Computed values

* adsorbed CH3CHO on Al/Ru-terminated RuAl(110): RPBE//rev-vdW-DF2 (remark: the same calculation in rev-vdW-DF2 missed its lab check on binding energies) harmonic free energy of adsorption at 10 Pa (200 °C) 0.76 eV, harmonic free energy of adsorption at 10 Pa (300 °C) 1.03 eV, harmonic free energy of adsorption at 10 Pa (400 °C) 1.31 eV
* CH3CH(CH3)NH2 adsorbed on Al/Cu-terminated η2-CuAl(001) (axes b < c < a): r2SCAN+rVV10//rev-vdW-DF2 (remark: the same calculation in rev-vdW-DF2 missed its lab check on binding energies) harmonic free energy of adsorption at 10 Pa (200 °C) -0.24 eV, harmonic free energy of adsorption at 10 Pa (300 °C) 0.01 eV, harmonic free energy of adsorption at 10 Pa (400 °C) 0.26 eV